Simulation summary

DFT-PBE run on zirconium tantalum carbide (ZrTaC2) [P4/mmm] finished: density = 10.22 g/cm³, mean distance to the nearest neighbour = 2.281 Å, mean distance from Ta to its 6 nearest neighbours = 2.292 Å, mean distance from Zr to its 6 nearest neighbours = 2.292 Å
DFT-PBEsol run on Cd4Te3S [P-43m] finished: density = 5.726 g/cm³, mean distance to the nearest neighbour = 2.651 Å, lattice constant a = 6.306 Å, mean distance from Te to its 4 nearest neighbours = 2.789 Å